Computed values

* K2TiF6 in P-3m1: r2SCAN+rVV10 change of the mean refractive index with pressure 10.19 10⁻³ per GPa, largest stress-optic coefficient 2.3 per TPa, largest acousto-optic figure of merit for longitudinal sound 2.84 10⁻¹⁵ s³/kg, largest Brillouin figure n⁷p²/ρv 81.6 10⁻⁹ m² s/kg
* SrHg2Sb in Cmcm: r²SCAN volume 28.3 Å³/atom